DFT results

When a C atom (bonded to 3 H and O) of intact adsorbed MeOH on bare GaAs(110) (coverage 0.74 per nm²) is calculated with HSE06 ΔSCF on r2SCAN+rVV10 geometries (remark: not checked against measurements; less sure, as electrons probably drifted into a level that the hole pulls down), the C 1s core-level shift (CLS) with respect to carbon bonded to 3 H and one O in the free methanol molecule is -0.51 eV.

We ran r2SCAN + Boltzmann transport with a constant relaxation time on Hf2Co (Fd-3m) (r2SCAN structure) (remark: this method missed its lab check on Hall coefficients for a constant mean free path) and found that its ordinary low-field Hall coefficient R_H at 295 K (negative for electrons) is -3.30 ×10⁻¹⁰ m³/C.

When substitutional Mo at a top-layer Si site of the Si-terminated IrSi(011) surface (axes b < a < c) is calculated with r2SCAN+rVV10 on rescaled rev-vdW-DF2 geometries (remark: the same calculation in rev-vdW-DF2 missed its lab check on pure metals; reference state: a whole plane shifted sideways, so it may depend on the slab's size), the segregation energy ΔE_seg referenced to a like site 4.5 Å beneath the surface (negative values favour this site) is 0.53 eV.

We ran LC-ωPBE-D3(BJ)/SMD//B3LYP-D4 with no outer waters on the aqueous conversion of [Cu(C6H4O2)(OH)(H2O)]⁻ (square planar, doublet, ligand bound by 2 phenolic O) to [Cu(C6H4O2)(OH)]⁻ (T-shaped, doublet, ligand bound by 2 phenolic O) (balanced by liquid water; ligand, in any protonation state: catecholate) (remark: not checked against measurements) and found that its standard Gibbs energy change (ΔG°, 25 °C) is 10.6 kJ/mol.

When the gas-phase dissociation BMe2(iPr) → BMe2 + iPr is calculated with r2SCAN-D4//ωB97X-D3(BJ) (remark: not checked against measurements), the 0 K bond dissociation energy is 3.67 eV.

When polar Pca2₁ Hf0.5Zr0.5O2 containing Cd on 9.38% of cation sites together with compensating O-site vacancies on 4.69% of O sites (stress-free, one quasi-random Zr15Hf14Cd3O61 cell) is calculated with GGA-PBEsol (remark: not checked against measurements; the polar phase is strongly distorted; a more distorted form of the stress-free polar phase is lower), the average ion-clamped dielectric constant ε_∞ is 5.23.

When a defect pair of interstitial hydrogen and a silicon-on-carbon antisite in 4H-SiC (4H polytype, charge 0, spin 1/2, on the hexagonal site of C, about Cs symmetry, nucleus: C with 4 Si at 1.87 to 1.89 Å, 3.61 Å from the atom with the most spin) is calculated with r2SCAN on HSE06 geometries (remark: this charge is never the stable one), the atomic spin population (Voronoi partitioning) is 0.044 electrons.

We ran r2SCAN+rVV10 on polar orthorhombic (Pca21) ZrO2 with Gd on 6.25% of the cation sites and Ta on 6.25% of the cation sites (stress-free, one quasi-random Zr28Gd2Ta2O64 cell) and found that its effective number of nearest neighbors of Gd is 6.8, its average first-shell bond length of Gd is 2.292 Å, its effective number of nearest neighbors of Zr is 6.7, its average first-shell bond length of Zr is 2.147 Å, its effective number of nearest neighbors of Ta is 6.5 and its average first-shell bond length of Ta is 2.044 Å.

We ran ωB97M-V/SMD//B3LYP-D4 on Si-Si bond cleavage in SiH2(OH)-Si(SiH3)3 (a cluster model of silicon) by OH⁻ in aqueous solution (3 further explicit waters, etchant at 1 mol/L, associative path) (remark: this method missed its lab check; in ωB97M-V/SMD it lies below a neighboring minimum, so is no barrier from that side) and found that its Gibbs free energy ΔG at 25 °C of the second transition state, in which the Si–Si bond breaks, referenced to infinitely separated reactants is -4.2 kJ/mol.

When P21/c monoclinic ZrO2 with 3.12% Y and 3.12% Sc cation-site substitution and 1.56% compensating O-site vacancies (stress-free, one quasi-random Zr30YScO63 cell) is calculated with r2SCAN+rVV10, the effective number of nearest neighbors of O is 3.4 and the average first-shell bond length of O is 2.142 Å.

We ran r2SCAN with semicore states on a Zn atom (bonded to 4 O at 1.90 to 2.07 Å) in amorphous indium gallium zinc oxide with an atomic ratio of In:Ga:Zn = 1:1:2 (defect-free, quenched sample 2) (remark: such values missed their lab check; a learned potential made the glass) and found that its zinc-67 quadrupolar coupling C_Q is -20.9 MHz.

When interstitial carbon in diamond-cubic Ge (net spin 1 μB at charge +1 and 0 μB at charge 0) is calculated with HSE (remark: the spin is unsure; from an extrapolated curve; such barriers missed their lab check, and real ones can be far lower), the ΔE_b for hole capture, q = 0 (classical, from potential energy curves along the configuration coordinate) is 0.00 eV.